DFT results

Crystal	Space group	Functional	Remark	Formation energy per atom [eV per atom]
UCu2Ge2	P4/nmm	PET-OMat-S (machine-learned potential)	-	-0.16
tetragonal AuHfMn	No. 107	DFT (LDA)	not the ground state; doubtful: it includes the strain energy of another functional's geometry	-0.12